First-principles data

Na2CdS2 (Pbcn, No. 60), element: Na, temperature: 600, vacancies: 2 by PET-MAD, by classical dynamics (remark: perhaps an upper limit) => log₁₀ D*(Na) (value or upper bound, 600 K, 2% Na vacancies, uMLIP MD) -5.93 cm²/s